Calculated properties

At the r2SCAN on HSE06 geometries level, Mg on Ti's site next to a vacancy of O in rutile TiO2 (P42/mnm) (charge +1, spin 1/2, about C1 symmetry, nucleus: Ti with 6 O at 1.87 to 2.10 Å, 4.54 Å from the atom with the most spin, mean of 2 alike) (remark: this charge is never the stable one) shows a ⁴⁷Ti quadrupolar coupling constant of -19.1 MHz and an integrated spin magnetization in the atom's Voronoi volume of 0.000 electrons.